DFT results

Bi2Se2S (space group R3m), Pb on Bi's site, site 3a at 0 0 0.2, in the growth that favours it most | r2SCAN+rVV10 with HSE06 band edges | formation energy with Fermi level at valence band top (charge 0) 0.72 eV | formation energy with Fermi level at valence band top (charge -1) 0.72 eV
Sr$_2$VN$_3$ (space group C2/c, #15), vacant nitrogen site, site 8f at 0.22 0.34 0.37 | r2SCAN with HSE06 band edges (remark: further charges may be stable) | emission width at 300 K (electron capture at charge +3) 0.45 eV